First-principles data

monoclinic SrCeTa₂O₈ (C2); DFT-r2SCAN; E_f -3.33 eV/atom